Simulation summary

compound; space group; system; functional; site-averaged isomer shift δ_IS (rel. to Ir metal) [mm/s]
AlIr4La2Ge3; P-4m2, No. 115; iridium-193 Mössbauer spectra; r2SCAN; 0.27
Ir12Hf3Sc; P4/mmm, No. 123; iridium-193 Mössbauer spectra; r2SCAN; 0.57